Calculated properties

At the HSE06 level, a vacancy of Ge in diamond-cubic Ge (Fd-3m) (at the measured lattice, charge -1, spin 1/2, about Cs symmetry, nucleus: Ge with 3 Ge at 2.48 to 2.57 Å, 3.49 Å from the atom with the most spin, mean of 2 alike) (remark: probably depends on the cell's size; sensitive to the k-mesh; the isotropic part lacks core polarization) shows a principal ⁷³Ge hyperfine value (smallest in size) of -17.4 MHz, a principal ⁷³Ge hyperfine value (middle in size) of -18.2 MHz and a principal ⁷³Ge hyperfine value (largest in size) of -21.7 MHz.